Simulation summary

According to r²SCAN+rVV10, non-crystalline B-Si-Ca-O (cation ratio B:Si:Ca = 56:23:21) (remark: a learned potential made the glass; the cells have voids) has an average Born effective charge of B of 2.21 e, an average Born effective charge of Ca of 2.36 e, an average Born effective charge of O of -1.64 e and an average Born effective charge of Si of 3.21 e.